Computed values

* a rearranged form of bare monoclinic HfO2(001), after adsorbing 0.9 HF per nm², 1.05 nm² cell: r2SCAN+rVV10 (remark: from a provisional projection) pre-modification mean ICOHP of the back bonds to Hf that survive, at surface O that becomes bonded to 1 added H -6.89 eV, bond-averaged ICOHP for intact back bonds from surface O with 1 added H to neighboring Hf, after modification -4.62 eV